DFT results

1. Hf4RhCu [P4/mmm], Ag substituting for Cu, 1 in 4: HSE12 DOS near EF (about ±0.4 eV) 0.417 states/eV per atom
2. N1 O1 Sc2 [R-3m], tungsten dopant on a scandium site, 1 in every 26 substituted: HSE DOS near EF (about ±0.4 eV) 0.203 states/eV per atom
3. In7 Mg1 [Fm-3m], cadmium dopant on a magnesium site, 1 in every 4 substituted: GGA-PBEsol (remark: doubtful) DOS near EF (about ±0.4 eV) 0.515 states/eV per atom
4. Co3 In7 [Im-3m], neutral indium vacancy (4-fold site), supercell of 40 atoms: r2SCAN+rVV10 DOS near EF (about ±0.4 eV) 0.481 states/eV per atom, spin polarization near EF -47.08 %, total spin moment per cell 14.73 μB, maximum spin magnetic moment on a single atom 1.596 μB
5. Br1 Cl3 I8 Zr4 [Cm]: rev-vdW-DF2 DOS near EF (about ±0.4 eV) 0.602 states/eV per atom, enthalpy of mixing ΔH_mix from the Amm2 end members ZrI2Cl and ZrI2Br 0.147 meV/atom
6. Hf2 N8 Ti5 Zr1 [R3m], tungsten dopant on a titanium site (site 5 of 5), 6.67% W doping: r²SCAN DOS near EF (about ±0.4 eV) 0.378 states/eV per atom
7. Ag3 Ba4 Pd1 [Pmm2]: r2SCAN+D3(BJ)-ATM DOS near EF (about ±0.4 eV) 0.671 states/eV per atom
8. Co1 Ni5 [Cmmm], palladium dopant on a nickel site (site 2 of 3), 1 in every 30 substituted: HSE (remark: doubtful: the cells may be in different spin or electronic states, so their differences needn't come from the stated change) DOS near EF (about ±0.4 eV) 0.335 states/eV per atom, spin polarization near EF -41.22 %, total spin moment per cell 34.9 μB, maximum spin magnetic moment on a single atom 2.177 μB